DFT results

With self-consistent phonons (a learned potential corrected by PBEsol, on DFT's structure as the potential relaxed it when warm), we obtain for orthorhombic Ra₂ZrTiO₆ (radium zirconium titanium oxide) [Amm2, No. 38] (temperature: 1000) a static frequency of the softest superlattice mode at 1000 K from SCPH using an interatomic potential corrected to PBEsol of 47 1/cm, a static frequency of the softest cell-doubling phonon at 1000 K (SCPH, PBEsol-corrected potential) of 54 1/cm, a lowest static ω_opt(Γ) (SCPH, 1000 K, PBEsol-corrected potential) of 72 1/cm, a static SCPH frequency of the lowest Γ-point optical mode (when that mode is polar) at 1000 K with a PBEsol-corrected potential of 72 1/cm, a σ^A (1000 K, SCPH, PBEsol-corrected MLIP) of 0.37 and a vibrational free energy at 1000 K (SCPH, PBEsol-corrected ML potential) of -273.5 meV atom⁻¹.